Simulation summary

| formula | system | theory | remark | result |
|---|---|---|---|---|
| a-InGaZnO4 model prepared by cooling at 270 K/ps | O atom (bonded to 1 In and 2 Ga at 1.82 to 2.09 Å), sample 6, generated by quenching, no defect introduced | LAK on r2SCAN geometries | such values missed their lab check; a learned potential made the glass | C_Q(¹⁷O) 4.87 MHz |
| amorphous In-Ga-Zn oxide (In:Ga:Zn = 2:1:2) | O atom (bonded to 1 In and 3 Zn; 2.45 Å from the defect) at an O vacancy (charge +2; the missing O was bonded to 1 Ga and 3 Zn; nearest metals Ga at 2.1 Å, Zn at 2.2 Å, Zn at 2.3 Å, Zn at 2.7 Å and Zn at 3.2 Å) | LAK on r2SCAN geometries | such values missed their lab check; a learned potential made the glass; includes a lasting rearrangement of the glass | C_Q(¹⁷O) -1.69 MHz |
| amorphous InZnO_x (In/Zn = 1/1) | O atom (bonded to 3 In and 1 Zn; 2.59 Å from the defect) at an O vacancy holding two H (charge +2; as one H on metal and a hydroxyl; the missing O was bonded to 2 In and 1 Zn; nearest metals Zn at 1.9 Å, In at 2.0 Å, In at 2.3 Å, In at 3.2 Å and In at 3.4 Å) | HSE06 on r2SCAN geometries | such values missed their lab check; a learned potential made the glass | C_Q(¹⁷O) -2.62 MHz |
| a-In–Ga–Zn–O with cation ratio In:Ga:Zn = 5:1:3 | O atom (bonded to 3 In and 1 Zn; 2.81 Å from the defect) at an O vacancy holding one H (charge +1; as H on metal; the missing O was bonded to 2 In, 1 Ga and 1 Zn; nearest metals Ga at 2.0 Å, In at 2.3 Å, In at 2.5 Å, Zn at 2.5 Å and In at 3.4 Å) | DFT (r2SCAN) | such values missed their lab check; a learned potential made the glass | C_Q(¹⁷O) -3.40 MHz; asymmetry parameter η of the electric field gradient tensor 0.88 |
| amorphous In-Ga-Zn oxide (In:Ga:Zn = 4:2:3) | O atom (bonded to 1 In, 1 Ga and 1 Zn at 1.84 to 2.09 Å), defect-free, quenched sample 1 | DFT (r2SCAN) | such values missed their lab check; a learned potential made the glass | C_Q(¹⁷O) 4.24 MHz; asymmetry parameter η of the electric field gradient tensor 0.41 |
| Ga2O3 in the amorphous state | O atom (bonded to 3 Ga; 3.01 Å from the defect) at interstitial H (charge -1; as H on metal; nearest metals Ga at 1.6 Å, Ga at 2.4 Å, Ga at 2.6 Å, Ga at 2.9 Å and Ga at 2.9 Å) | HSE06 on r2SCAN geometries | such values missed their lab check; a learned potential made the glass; the structure isn't a minimum in HSE06; usually not the lowest form at this charge | C_Q(¹⁷O) 5.92 MHz |
| amorphous In-Ga-Zn oxide (In:Ga:Zn = 1:3:2) | O atom (bonded to 2 Ga and 1 Zn at 1.81 to 2.02 Å), defect-free, quenched sample 7 | r2SCAN with semicore states | such values missed their lab check; a learned potential made the glass | C_Q(¹⁷O) 3.67 MHz |
| a-In–Ga–Zn–O with cation ratio In:Ga:Zn = 10:1:1 | O atom (bonded to 3 In and 1 Zn; 3.14 Å from the defect) at interstitial H (charge +1; as a hydroxyl; nearest metals In at 2.5 Å, In at 2.6 Å, Zn at 2.8 Å, In at 3.1 Å and Ga at 3.3 Å) | LAK on r2SCAN geometries | such values missed their lab check; a learned potential made the glass | C_Q(¹⁷O) 2.57 MHz |
| amorphous In-Ga oxide (In:Ga = 3:1) | O atom (bonded to 3 In; 3.14 Å from the defect) at an O vacancy holding two H (charge +2; as one H on metal and a hydroxyl; the missing O was bonded to 1 In and 2 Ga; nearest metals Ga at 1.7 Å, Ga at 2.2 Å, In at 2.4 Å, In at 3.2 Å and Ga at 3.4 Å) | DFT (r2SCAN) | such values missed their lab check; a learned potential made the glass; includes a lasting rearrangement of the glass | C_Q(¹⁷O) 6.12 MHz; asymmetry parameter η of the electric field gradient tensor 0.36 |
| amorphous In-Ga-Zn oxide (In:Ga:Zn = 3:1:1) | O atom (bonded to 3 In at 2.06 to 2.15 Å) (the higher in coupling of 2 such), defect-free, quenched sample 1 | HSE06 on r2SCAN geometries | such values missed their lab check; a learned potential made the glass | C_Q(¹⁷O) 4.41 MHz |